- BaGe$_2$O$_3$ (Imma): SevenNet-l3i5 (machine-learned potential) ΔE$_f$ -1.9 eV atom⁻¹
- SrPbSeO$_6$ (P312): PET-OMat-S (machine-learned potential) volume 15 A^3/atom
- BaSr$_2$Tl$_3$S$_3$Cl$_3$ (Cm), -2% (001) biaxial strain: r²SCAN distance from Sr to its farthest first-shell neighbor 2.941 Å, relative change in the (001) interplanar spacing 1.959 %
- TiCu4ZnAl2 (P4/mmm): LDA ΔE$_f$ -0.2 eV atom⁻¹